[scalar-relativistic r2SCAN] an isolated pair of neutral Br and In atoms, lowest electronic state found, classical scattering by the repulsive part of the potential, by centre-of-mass energy (remark: not checked against measurements): σ_m at 100 eV = 4.83 Å², σ_m at 300 eV = 3.07 Å², σ_m at 1000 eV = 1.73 Å², σ_m at 3000 eV = 0.900 Å²
[scalar-relativistic PBE0] an isolated pair of neutral Mo and Pb atoms, lowest electronic state found, classical scattering by the repulsive part of the potential, by centre-of-mass energy (remark: not checked against measurements): σ_m at 100 eV = 5.77 Å², σ_m at 300 eV = 3.66 Å², σ_m at 1000 eV = 2.09 Å², σ_m at 3000 eV = 1.17 Å²
[scalar-relativistic r2SCAN] isolated neutral N–Os diatomic system, lowest-energy state found, classical scattering from the repulsive branch, as a function of c.m. collision energy (remark: not checked against measurements): σ_m at 100 eV = 2.61 Å², σ_m at 300 eV = 1.66 Å², σ_m at 1000 eV = 0.871 Å², σ_m at 3000 eV = 0.417 Å²
[scalar-relativistic Hartree-Fock] isolated neutral Br–Sr diatomic system, lowest-energy state found, classical scattering from the repulsive branch, as a function of c.m. collision energy (remark: not checked against measurements): σ_m at 100 eV = 5.13 Å², σ_m at 300 eV = 2.99 Å², σ_m at 1000 eV = 1.52 Å², σ_m at 3000 eV = 0.801 Å²
[scalar-relativistic MP2] isolated neutral O–Ru diatomic system, lowest-energy state found, classical scattering from the repulsive branch, as a function of c.m. collision energy (remark: not checked against measurements): σ_m at 100 eV = 2.44 Å², σ_m at 300 eV = 1.54 Å², σ_m at 1000 eV = 0.809 Å²
[scalar-relativistic CCSD(T)] an isolated pair of neutral He and Xe atoms, lowest electronic state found, classical scattering by the repulsive part of the potential, by centre-of-mass energy (remark: the same calculation in r2SCAN missed its lab check on noble gases' repulsion below 80 eV): σ_m at 100 eV = 2.05 Å², σ_m at 300 eV = 1.00 Å², σ_m at 1000 eV = 0.388 Å², σ_m at 3000 eV = 0.144 Å²
[scalar-relativistic ωB97M-V] isolated neutral Na–Au diatomic system, lowest-energy state found, classical scattering from the repulsive branch, as a function of c.m. collision energy (remark: not checked against measurements): σ_m at 100 eV = 3.80 Å², σ_m at 300 eV = 2.28 Å², σ_m at 1000 eV = 1.17 Å², σ_m at 3000 eV = 0.584 Å²
[scalar-relativistic r2SCAN] isolated neutral Li–Te diatomic system, lowest-energy state found, classical scattering from the repulsive branch, as a function of c.m. collision energy (remark: not checked against measurements): σ_m at 100 eV = 2.27 Å², σ_m at 300 eV = 1.20 Å², σ_m at 1000 eV = 0.502 Å², σ_m at 3000 eV = 0.200 Å²
[scalar-relativistic ωB97M-V] isolated neutral Zn–Ba diatomic system, lowest-energy state found, classical scattering from the repulsive branch, as a function of c.m. collision energy (remark: not checked against measurements): σ_m at 100 eV = 4.68 Å², σ_m at 300 eV = 2.90 Å², σ_m at 1000 eV = 1.63 Å², σ_m at 3000 eV = 0.863 Å²
[scalar-relativistic r2SCAN] isolated neutral Ru–I diatomic system, lowest-energy state found, classical scattering from the repulsive branch, as a function of c.m. collision energy (remark: not checked against measurements): σ_m at 100 eV = 5.44 Å², σ_m at 300 eV = 3.53 Å², σ_m at 1000 eV = 1.96 Å², σ_m at 3000 eV = 1.07 Å²
[scalar-relativistic MP2] an isolated pair of neutral Na and Co atoms, lowest electronic state found, classical scattering by the repulsive part of the potential, by centre-of-mass energy (remark: not checked against measurements): σ_m at 100 eV = 2.67 Å², σ_m at 300 eV = 1.52 Å², σ_m at 1000 eV = 0.713 Å²
[scalar-relativistic r2SCAN] isolated neutral Sb–Pb diatomic system, lowest-energy state found, classical scattering from the repulsive branch, as a function of c.m. collision energy (remark: not checked against measurements): σ_m at 100 eV = 5.98 Å², σ_m at 300 eV = 3.97 Å², σ_m at 1000 eV = 2.32 Å², σ_m at 3000 eV = 1.30 Å²
[scalar-relativistic r2SCAN] isolated neutral V–Xe diatomic system, lowest-energy state found, classical scattering from the repulsive branch, as a function of c.m. collision energy (remark: not checked against measurements): σ_m at 100 eV = 4.84 Å², σ_m at 300 eV = 2.93 Å², σ_m at 1000 eV = 1.50 Å², σ_m at 3000 eV = 0.773 Å²
[scalar-relativistic ωB97M-V] isolated neutral P–W diatomic system, lowest-energy state found, classical scattering from the repulsive branch, as a function of c.m. collision energy (remark: not checked against measurements): σ_m at 100 eV = 3.98 Å², σ_m at 300 eV = 2.47 Å², σ_m at 1000 eV = 1.29 Å², σ_m at 3000 eV = 0.661 Å²
[scalar-relativistic Hartree-Fock] an isolated pair of neutral B and Sb atoms, lowest electronic state found, classical scattering by the repulsive part of the potential, by centre-of-mass energy (remark: not checked against measurements): σ_m at 100 eV = 2.72 Å², σ_m at 300 eV = 1.50 Å², σ_m at 1000 eV = 0.697 Å², σ_m at 3000 eV = 0.294 Å²
[scalar-relativistic MP2] isolated neutral Ge–Rb diatomic system, lowest-energy state found, classical scattering from the repulsive branch, as a function of c.m. collision energy (remark: not checked against measurements): σ_m at 100 eV = 4.42 Å², σ_m at 300 eV = 2.63 Å², σ_m at 1000 eV = 1.42 Å², σ_m at 3000 eV = 0.748 Å²